| Formula | Space group | Case | Theory | Remark | Result |
|---|---|---|---|---|---|
| VAu3 | P4/nmm, #129 | - | r2SCAN-L | - | DOS within ~0.2 eV of EF 0.703 states/eV per atom |
| TaRhSi(100) | Pnma, #62 | 9.5 Å film | BEEF-vdW | - | DOS within ~0.2 eV of EF 0.423 states/eV per atom |
| La6Sn3O2(101) | I4/mmm, #139 | 14.3 Å film | r²SCAN | - | DOS within ~0.2 eV of EF 0.693 states/eV per atom |
| RhAu2Zn3(110) | P4/mmm, #123 | 6.4 Å film | GAM | doubtful | DOS within ~0.2 eV of EF 0.312 states/eV per atom |
| Sr2IrZn(11-20) | R3m, #160 | 6.5 Å film | HSE | - | DOS within ~0.2 eV of EF 0.619 states/eV per atom |
| U2Fe2Sn | P4/mbm, #127 | - | vdW-DF-cx+SOC | - | DOS within ~0.2 eV of EF 1.340 states/eV per atom |
| La3Pd2NiSn3 | P-62m, #189 | - | GGA-PBEsol | - | DOS within ~0.2 eV of EF 0.296 states/eV per atom; Voigt–Reuss–Hill shear modulus 44.83 GPa; modulus of elasticity (Hill average) 115.7 GPa; C11 143.8 GPa; C12 53.54 GPa; C13 73.15 GPa |
| SrAu2Ga2Sn | P-3m1 | - | r2SCAN+SOC | - | DOS within ~0.2 eV of EF 0.350 states/eV per atom |